| formula | space group | lab value | method | result |
|---|---|---|---|---|
| AgGaNiPd | Cm | - | DFT (PBE) | volumetric mass density 9.621 g/cm3; average nearest-neighbor distance ⟨dNN⟩ 2.635 Å; unit-cell parameter a 8.932 Å; length of lattice vector b 2.860 Å; unit-cell edge length c 4.726 Å; cell angle beta (conventional cell) 101.5 ° |
| PtFeNi6 | Cmmm | - | DFT (PBEsol) | volumetric mass density 11.22 g/cm3; average nearest-neighbor distance ⟨dNN⟩ 2.460 Å; unit-cell parameter a 7.099 Å; length of lattice vector b 14.21 Å; unit-cell edge length c 3.540 Å; Pt-site bond length averaged over the 12 nearest neighbours 2.541 Å |
| Bi-V | - | Bi (rhombohedral, R-3m): density 9803 kg/m³ | DFT (PBE) | volumetric mass density 11.02 g/cm3; average nearest-neighbor distance ⟨dNN⟩ 3.445 Å; unit-cell parameter a 3.978 Å; shortest Bi nearest-neighbor distance 3.445 Å |
| Sc2GaN3 | P3m1 | - | DFT (PBEsol) | volumetric mass density 4.229 g/cm3; average nearest-neighbor distance ⟨dNN⟩ 2.022 Å; unit-cell parameter a 3.408 Å; unit-cell edge length c 15.74 Å; Sc-site bond length averaged over the 4 nearest neighbours 2.068 Å |